Computed values

Crystal  Symmetry  Functional  Remark  ΔH_mix relative to LaFeO3 (R-3c) and BiFeO3 (R-3c) [meV/atom]
rhombohedral Fe2BiLaO6  R32  WC  doubtful: it includes the strain energy of another functional's geometry  -1.359